First-principles data

trigonal BaNbTeO₆ (P3̄1c)
functional: r2SCAN
color coordinate L*: 50
CIELAB a*: 1
b* coordinate in CIELAB colour space: 30
CIE 1976 a,b chroma: 30

hexagonal Mg₂Ge (dimagnesium germanide) (P6̄2m)
functional: r2SCAN
color coordinate L*: 81
CIELAB a*: -1
b* coordinate in CIELAB colour space: -4
CIE 1976 a,b chroma: 4

rhombohedral Ca₃Mg₇Al₂ (R3̄m)
functional: r2SCAN
color coordinate L*: 88
CIELAB a*: -1
b* coordinate in CIELAB colour space: 0.00
CIE 1976 a,b chroma: 1

tetragonal SrRuSb₂ (P4/nmm)
functional: r2SCAN+rVV10
color coordinate L*: 75
CIELAB a*: 6
b* coordinate in CIELAB colour space: 3
CIE 1976 a,b chroma: 6